At the MACE-MPA-0 (machine-learned potential) level, Pt$_7$Ag$_5$ [C2/m] shows a volume of 16.2 Å³/atom.